Calculated properties

* zinc(II) oxide, Si–vacancy complex (Si_Zn–V_Zn), charge +1, spin 1/2, about C1 symmetry, nucleus: Si with 4 O at 1.62 to 1.67 Å, part of the defect, 5.28 Å from the atom with the most spin: hybrid DFT (HSE06) (remark: the isotropic part lacks core polarization) isotropic ²⁹Si hyperfine coupling a 0.09 MHz, axial ²⁹Si hyperfine coupling b (A∥ = a + 2b) -0.10 MHz
* 4H-SiC (space group P63mc), Zn on Si's site, 4H polytype, charge 0, spin 1, on the hexagonal site of Si, about Cs symmetry, nucleus: Si with 4 C at 1.85 to 1.89 Å, 1.85 Å from the atom with the most spin, mean of 2 alike: hybrid DFT (HSE06) (remark: the isotropic part lacks core polarization) isotropic ²⁹Si hyperfine coupling a 11.0 MHz, axial ²⁹Si hyperfine coupling b (A∥ = a + 2b) -0.40 MHz
* silicon, Ge–C complex (Ge_Si–C_i), charge +1, spin 1/2, about Cs symmetry, nucleus: Si with 1 C at 1.77 Å and 2 Si at 2.29 Å, 1.77 Å from the atom with the most spin: r2SCAN on HSE06 geometries (remark: sensitive to the k-mesh; rough, as it's sensitive to the k-mesh; the isotropic part lacks core polarization) isotropic ²⁹Si hyperfine coupling a 30.5 MHz, axial ²⁹Si hyperfine coupling b (A∥ = a + 2b) 0.52 MHz
* sinoite (disilicon dinitride oxide), oxygen divacancy (V_O–V_O), charge -1, spin 1/2, about Cs symmetry, nucleus: Si with 1 O at 1.64 Å and 3 N at 1.72 to 1.73 Å, 3.07 Å from the atom with the most spin, mean of 2 alike: hybrid DFT (HSE06) (remark: the isotropic part lacks core polarization) isotropic ²⁹Si hyperfine coupling a -58.1 MHz, axial ²⁹Si hyperfine coupling b (A∥ = a + 2b) -2.32 MHz
* α-quartz SiO2 (space group P3221), C on Si's site next to F on O's site, charge 0, spin 1/2, about C1 symmetry, nucleus: Si with 4 O at 1.61 to 1.64 Å, 2.66 Å from the atom with the most spin: PBEsol on HSE06 geometries (remark: the isotropic part lacks core polarization) isotropic ²⁹Si hyperfine coupling a -7.48 MHz, axial ²⁹Si hyperfine coupling b (A∥ = a + 2b) -1.70 MHz
* beta-Si3N4 (space group P63/m), Ti on Si's site, charge -1, spin 1/2, about Cs symmetry, nucleus: Si with 4 N at 1.67 to 1.74 Å, 2.99 Å from the atom with the most spin, mean of 2 alike: r2SCAN on HSE06 geometries (remark: the isotropic part lacks core polarization) isotropic ²⁹Si hyperfine coupling a -42.4 MHz, axial ²⁹Si hyperfine coupling b (A∥ = a + 2b) -2.01 MHz
* zinc-blende SiGe (space group F-43m), C interstitial (C_i), an ordered alloy, charge -1, spin 1/2, about Cs symmetry, nucleus: Si with 1 C at 1.78 Å and 3 Ge at 2.37 to 2.51 Å, 2.79 Å from the atom with the most spin: r2SCAN on HSE06 geometries (remark: the isotropic part lacks core polarization) isotropic ²⁹Si hyperfine coupling a -46.1 MHz, axial ²⁹Si hyperfine coupling b (A∥ = a + 2b) -1.15 MHz